DFT results

## BaSb$_2$Te$_4$ (space group I$\bar{4}$2d, #122)
HSEsol results
theoretical E$_g$ (direct): 1.62 eV
bandgap calculated with spin–orbit coupling (SOC): 1.25 eV
ρ: 5.95 g/cc
energy relative to the most stable decomposition products: 100 meV per atom

## SrV$_3$NSe$_4$ (space group Pmmn, #59)
hybrid DFT (HSE06) results
theoretical E$_g$ (direct): 1.04 eV
ρ: 5.19 g/cc

## KYMo$_2$O$_8$ (potassium yttrium molybdenum oxide) (space group Pbcn, #60)
hybrid DFT (HSE06) results
theoretical E$_g$ (direct): 4.99 eV

## ZrSnSiO$_6$ (space group Cccm, #66)
r2SCAN+rVV10 results
theoretical E$_g$ (direct): 3.99 eV